Calculated properties

compound  functional  remark  result
CNH2 adsorbed on Mo(111)  rev-vdW-DF2  this method missed its lab check  formation energy (against CH4(g), NH3(g) and H2(g)) 0.51 eV
CCHCCHO adsorbed on Ru(10-11)  RPBE//rev-vdW-DF2  the same calculation in rev-vdW-DF2 missed its lab check  formation energy (against CH4(g), H2O(g) and H2(g)) 5.26 eV